DFT results

## clean (110) surface of tungsten, C atom (bonded to 3 H and C; C-C 1.52 Å) of intact adsorbed AlEt3, θ = 0.88 nm⁻²
r2SCAN on r2SCAN+rVV10 geometries results
remark: at best metastable, as a reacted form is lower
Bader atomic charge q(C) in the electronic ground state: -0.01 e
QTAIM charge of C in the presence of the core hole, including the hole's charge: -1.11 e
screening electrons gained by the adsorbate with the core hole (Bader count, which overstates charge transfer): 0.51

## amorphous In-Ga-Zn oxide (In:Ga:Zn = 10:1:1), Zn atom (bonded to 5 O; to 4 O without the defect; 2.48 Å from the defect) at interstitial H (charge +1; as a hydroxyl; nearest metals Zn at 2.5 Å, In at 2.8 Å, In at 2.9 Å, In at 3.0 Å and In at 3.0 Å)
LAK on r2SCAN geometries results
remark: such values missed their lab check; a learned potential made the glass; the structure isn't a minimum in HSE06; includes a lasting rearrangement of the glass; the sign means little, as η is near 1
nuclear quadrupole coupling constant C_Q of ⁶⁷Zn: 17.5 MHz

## Ga1 N1 in P6$_{3}$mc, no. 186, decohesion at a (10-10) layer of indium atoms substituting for gallium, B4 structure, planar density of indium atoms 1.51/nm², equivalent to 1 in 4 primitive cells of the plane, zero net cell charge, atomic layers 1.84 Å apart at the cleavage plane, each half ending in Ga and N
r2SCAN+rVV10 on r2SCAN geometries results
remark: not checked against measurements
change in rigid work of separation per In atom relative to the pure crystal: -0.51 eV
σ$_{max}$ of the rigid traction–separation curve (estimated at the r²SCAN peak position): 37.7 GPa
relative change in maximum cleavage stress with respect to the pristine crystal, estimated at the separation where the r²SCAN traction peaks: -2.2 %

## amorphous Hf$_{2}$Si$_{2}$O$_{5}$N$_{2}$ network, reaction Hf-N + H2 → Hf-H + H-N of one molecule with one Hf-N bond, one 2.01 Å bond chosen for a low-energy saddle point, first shell 3 O + 2 N around the attacked Hf and 4 Hf around the leaving N, whose remaining bonds make angles of 96°, 103° and 151° with that bond
transition-state theory on r2SCAN+rVV10 results
remark: not checked against measurements; a learned potential made the glass; the search is unsure in glasses with a metal; the attacked bond doesn't fully break; no tunnelling or back reaction
log₁₀ k (k in s⁻¹, from the reactant complex, 400 °C): 9.6
log10 of the reaction rate per bond in s⁻¹ at 400 °C, in equilibrium with the gas at 1 bar: 2.5
log₁₀ k (k in s⁻¹, from the reactant complex, 900 °C): 10.7
log10 of the reaction rate per bond in s⁻¹ at 900 °C, in equilibrium with the gas at 1 bar: 4.2